{"compound": "LaGaSe3", "space_group": "Pm-3m", "method": "PBE", "density of states within about 0.2 eV of the Fermi level [states/eV per atom]": 0.334, "energy relative to the R-3c structure [meV/atom]": 209.2}